Simulation summary

harmonic transition-state theory on RPBE//rev-vdW-DF2 run on reaction Rh(acac)(cod)* → Rh(cyclo[CCH2CH2CHCHCH2CH2CH])(acac)* + H* on Rh(211) precovered with 5.6 CH3 per nm², 1.78 nm² cell, acac: acetylacetonate, cod: 1,5-cyclooctadiene (remark: may be too fast, as any rise to the separated fragments isn't counted; the reactant is unbound in this method, so this means little) finished: log10 of the forward rate constant in s⁻¹ (200 °C) = 12.3, log10 of the forward rate constant in s⁻¹ (300 °C) = 12.4, log10 of the forward rate constant in s⁻¹ (400 °C) = 12.4
harmonic transition-state theory on r2SCAN+rVV10//rev-vdW-DF2 run on decomposition of adsorbed Ru(CO)4 to adsorbed Ru(CO)3 and CO over the ruthenium (0001) surface with 3.9 preadsorbed CO per square nanometer, in-plane cell area 1.02 nm² (remark: the same calculation in rev-vdW-DF2 missed its lab check on clean surfaces' barriers; a ligand is bound by another atom than usual; an adsorbed state may be short-lived; the barrier may be far too high, as the top wasn't joined to the reactant; no saddle, as the path falls straight to the products; may be too fast, as any rise to the separated fragments isn't counted) finished: log10 of the forward rate constant in s⁻¹ (200 °C) = 9.1, log10 of the forward rate constant in s⁻¹ (300 °C) = 10.0, log10 of the forward rate constant in s⁻¹ (400 °C) = 10.6
harmonic transition-state theory on r2SCAN+rVV10//rev-vdW-DF2 run on the reaction chd* → cyclo[CH2CHCHCHCHCH]* + H* on Mo(110) precovered with 3.6 N(CH3)2 per nm², 1.12 nm² cell, chd: 1,3-cyclohexadiene (remark: the same calculation in rev-vdW-DF2 missed its lab check on clean surfaces' barriers; the layer rearranges into a higher form than its reference, and a lower one may exist; may be too fast, as any rise to the separated fragments isn't counted) finished: log10 of the forward rate constant in s⁻¹ (200 °C) = 11.7, log10 of the forward rate constant in s⁻¹ (300 °C) = 12.0, log10 of the forward rate constant in s⁻¹ (400 °C) = 12.2
harmonic transition-state theory on optB88-vdW//rev-vdW-DF2 run on reaction HfCp(NH)Cl3* → Hf(HCl)CpNCl2* on Hf/N-terminated HfN(100) (remark: the same calculation in rev-vdW-DF2 missed its lab check on barriers; probably too high; no saddle, and the path may rise further) finished: log10 of the forward rate constant in s⁻¹ (200 °C) = -17.3, log10 of the forward rate constant in s⁻¹ (300 °C) = -11.6, log10 of the forward rate constant in s⁻¹ (400 °C) = -7.6
harmonic transition-state theory on optB88-vdW//rev-vdW-DF2 run on dissociation of adsorbed Ir(CF3C(O)CC(CF3)O) into Ir* and CF3C(O)CC(CF3)O* on Ir(100) (remark: the same calculation in rev-vdW-DF2 missed its lab check on barriers) finished: log10 of the forward rate constant in s⁻¹ (200 °C) = 4.0, log10 of the forward rate constant in s⁻¹ (300 °C) = 5.7, log10 of the forward rate constant in s⁻¹ (400 °C) = 6.9, log10 of the backward rate constant in s⁻¹ (300 °C, per site at unit coverages) = 5.8
harmonic transition-state theory on r2SCAN+rVV10//rev-vdW-DF2 run on C54-TiSi2(111) surface step TiBr4(a) → TiBr3(a) + Br(a) (Si-terminated, 8.8 CH3/nm² preadsorbed), in-plane cell area 1.36 nm² (remark: the same calculation in rev-vdW-DF2 missed its lab check on clean surfaces' barriers; the surface itself rearranges; the layer rearranges into a higher form than its reference, and a lower one may exist; may include a further rebuilding of the surface; may be too fast, as any rise to the separated fragments isn't counted) finished: log10 of the forward rate constant in s⁻¹ (200 °C) = -3.2, log10 of the forward rate constant in s⁻¹ (300 °C) = -0.6, log10 of the forward rate constant in s⁻¹ (400 °C) = 1.2, log10 of the reaction probability per collision from the gas (300 °C, if the layer doesn't block it) = -12.2
harmonic transition-state theory on rev-vdW-DF2 run on SiHCl3* → SiHCl2* + Cl* on I-precovered, Si-terminated tetragonal MoSi2(112) (5.6 I/nm²), in-plane cell area 1.24 nm² (remark: this method missed its lab check on clean surfaces' barriers; the surface itself rearranges; the barrier may be too high, as the path starts above the reactants' lowest state; the layer rearranges into a higher form than its reference, and a lower one may exist; the search may have missed a lower arrangement of the layer) finished: log10 of the forward rate constant in s⁻¹ (200 °C) = -6.6, log10 of the forward rate constant in s⁻¹ (300 °C) = -3.4, log10 of the forward rate constant in s⁻¹ (400 °C) = -1.1
harmonic transition-state theory on rev-vdW-DF2 run on the reaction Si3H8* → SiH3SiH2* + SiH3* on Co/Si-terminated CoSi(100) precovered with 13.7 Si per nm², 1.17 nm² cell (remark: this method missed its lab check on clean surfaces' barriers) finished: log10 of the forward rate constant in s⁻¹ (200 °C) = 2.6, log10 of the forward rate constant in s⁻¹ (300 °C) = 4.3, log10 of the forward rate constant in s⁻¹ (400 °C) = 5.5, log10 of the backward rate constant in s⁻¹ (300 °C, per site at unit coverages) = -6.3, log10 of the reaction probability per collision from the gas (300 °C) = -7.5
harmonic transition-state theory on r2SCAN+rVV10//rev-vdW-DF2 run on reaction AlH3(N(CH3)3)* → AlH2(N(CH3)3)* + H* on Al-terminated γ-TiAl(110) precovered with 17.5 Al per nm², in-plane cell area 1.37 nm² (remark: the same calculation in rev-vdW-DF2 missed its lab check on clean surfaces' barriers; the slab's lower magnetic state isn't used; may be too fast, as any rise to the separated fragments isn't counted) finished: log10 of the forward rate constant in s⁻¹ (200 °C) = 9.8, log10 of the forward rate constant in s⁻¹ (300 °C) = 10.5, log10 of the forward rate constant in s⁻¹ (400 °C) = 11.0, log10 of the reaction probability per collision from the gas (300 °C) = 0.0
harmonic transition-state theory on r2SCAN+rVV10//rev-vdW-DF2 run on reaction Al(acac)I2* → Al(acac)I* + I* on Al/Cu-terminated η2-CuAl(001) (axes b < c < a), acac: acetylacetonate (remark: the same calculation in rev-vdW-DF2 missed its lab check on barriers) finished: log10 of the forward rate constant in s⁻¹ (200 °C) = 11.4, log10 of the forward rate constant in s⁻¹ (300 °C) = 11.5, log10 of the forward rate constant in s⁻¹ (400 °C) = 11.7, log10 of the backward rate constant in s⁻¹ (300 °C, per site at unit coverages) = 6.3, log10 of the reaction probability per collision from the gas (300 °C) = 0.0
harmonic transition-state theory on r2SCAN+rVV10//rev-vdW-DF2 run on the reaction SiH3CH3* → SiH2CH3* + H* on Si-terminated PtSi(011) (axes b < a < c) precovered with 7.6 F per nm², 1.58 nm² cell (remark: the same calculation in rev-vdW-DF2 missed its lab check on clean surfaces' barriers; the surface itself rearranges; the layer rearranges into a lower form than its reference; it may split as it lands; the layer has a lower arrangement that the search missed; the saddle has no imaginary mode on a rigid slab; counts from the reactant's rearranged layer; the top may be too high, as its layer is in a higher form than the reactant's; may include a further rebuilding of the surface) finished: log10 of the forward rate constant in s⁻¹ (200 °C) = 5.1, log10 of the forward rate constant in s⁻¹ (300 °C) = 6.4, log10 of the forward rate constant in s⁻¹ (400 °C) = 7.2
harmonic transition-state theory on rev-vdW-DF2 run on dissociation of adsorbed AlClI into AlI* and Cl* on Al-terminated NiAl(100) (remark: this method missed its lab check on barriers) finished: log10 of the forward rate constant in s⁻¹ (200 °C) = 9.9, log10 of the forward rate constant in s⁻¹ (300 °C) = 10.3, log10 of the forward rate constant in s⁻¹ (400 °C) = 10.6, log10 of the backward rate constant in s⁻¹ (300 °C, per site at unit coverages) = 6.5